First-principles data

* YHS (space group P-6m2): Boltzmann equation in r2SCAN relative coherence contribution to the lattice thermal conductivity at room temperature (BTE, r2SCAN) 0.00 %, κ<sub>ph</sub> anisotropy ratio (max/min, 300 K, r2SCAN-BTE) 1.30, r2SCAN BTE phonon thermal conductivity κ<sub>ph</sub> in the direction of poorest heat conduction at room temperature 23.96 W/(m K), average relative linewidth ⟨Γ/ω⟩ at room temperature from the r2SCAN phonon Boltzmann equation 0.40 %, orientationally averaged κ<sub>lat</sub> at room temperature from r2SCAN 28.7 W/(m K)
* In<sub>4</sub>Se<sub>3</sub> (space group Pnnm): Boltzmann equation in r2SCAN+rVV10 relative coherence contribution to the lattice thermal conductivity at room temperature (BTE, r2SCAN) 16.13 %, r2SCAN+rVV10 anisotropy ratio (max/min) of the lattice thermal conductivity at room temperature 2.13, lowest directional κ<sub>L</sub> at room temperature (r2SCAN+vdW) 0.56 W/(m K), mode-averaged phonon linewidth normalized by frequency at room temperature in r2SCAN with van der Waals corrections 3.6 %, directionally averaged lattice thermal conductivity κ<sub>L</sub> at room temperature from the r2SCAN phonon BTE 0.81 W/(m K) [expt.: thermal conductivity = 1 W/(m K) (polycrystal, 298 K, spark plasma sintered, micron-sized grains)]
* Ra5Nb4O15 (space group P-3m1): Boltzmann equation in r2SCAN relative coherence contribution to the lattice thermal conductivity at room temperature (BTE, r2SCAN) 37.01 %, κ<sub>ph</sub> anisotropy ratio (max/min, 300 K, r2SCAN-BTE) 1.38, lowest directional κ<sub>L</sub> at room temperature (r2SCAN) 1.19 W/(m K), average relative linewidth ⟨Γ/ω⟩ at room temperature from the r2SCAN phonon Boltzmann equation 5.90 %, directionally averaged lattice thermal conductivity κ<sub>L</sub> at room temperature from the r2SCAN phonon BTE 1.49 W/(m K)
* W<sub>3</sub>Ba<sub>2</sub>O<sub>10</sub> (space group C2/m): Boltzmann equation in r2SCAN relative coherence contribution to the lattice thermal conductivity at room temperature (BTE, r2SCAN) 22.15 %, average relative linewidth ⟨Γ/ω⟩ at room temperature from the r2SCAN phonon Boltzmann equation 2.83 %